Simulation summary

We ran r2SCAN+U+rVV10 and HSE06 on VCl3 (P-1) and found that its highest LO frequency of the IR-active modes is 403 cm^-1.

We ran r2SCAN and HSE06 on Ba3NbO6 (P1) and found that its highest LO frequency of the IR-active modes is 746 cm^-1.

When Sr2IrNbO6 (C2/m) is calculated with r2SCAN, the highest LO frequency of the IR-active modes is 757 cm^-1.

When Na3Ni(CO3)(PO4) (P2_1/m) is calculated with r2SCAN+U and HSE06, the highest LO frequency of the IR-active modes is 1608 cm^-1.

When NaLiYb2F8 (Cmcm) is calculated with r2SCAN and HSE06, the highest LO frequency of the IR-active modes is 598 cm^-1.

We ran r2SCAN on Ag2Cu2TiS4 (I-42m) and found that its highest LO frequency of the IR-active modes is 445 cm^-1.

We ran r2SCAN+U and HSE06 on Ga4V2O9 (P-3c1) and found that its highest LO frequency of the IR-active modes is 727 cm^-1.

When Sr3LaNb3O12 (R3) is calculated with r2SCAN, the highest LO frequency of the IR-active modes is 841 cm^-1.

When KAgNpS3 (Cmcm) is calculated with r2SCAN and HSE06, the highest LO frequency of the IR-active modes is 293 cm^-1.

When Sr3Fe2WO9 (C2/m) is calculated with r2SCAN+U and HSE06, the highest LO frequency of the IR-active modes is 843 cm^-1.

We ran r2SCAN+U and HSE06 on Cr2ReO6 (P4_2/mnm) and found that its highest LO frequency of the IR-active modes is 791 cm^-1.

We ran r2SCAN+U and HSE06 on CaFeO2Cl (C2/m) and found that its highest LO frequency of the IR-active modes is 671 cm^-1.